* La3Pt2Si3 [Cmcm, orthorhombic], (001) surface plane: r2SCAN surface energy 1.1 J/m2
* OsTa2W [Fm-3m, cubic]: r2SCAN bulk modulus K 287 GPa
* Mg3MnTe4 [Pmn21, orthorhombic]: r2SCAN+rVV10 net magnetic moment μ 0.0 μ_B/atom
* BaGe4O9 [P321]: HSE06 computed electronic band gap 5.3 eV
* MoRe2Ti3 [Cmmm, orthorhombic]: r2SCAN net magnetic moment μ 0.0 μ_B/atom
* GeHfO4 [I41/amd, tetragonal]: HSE06 ε_s 13
* La2OSn [P4/nmm, tetragonal]: r2SCAN ΔH_f -2.1 eV atom⁻¹
* As2CdSn2 [R-3m, rhombohedral]: r2SCAN+rVV10 lowest energy change on exchanging the positions of two dissimilar atoms 0.19 eV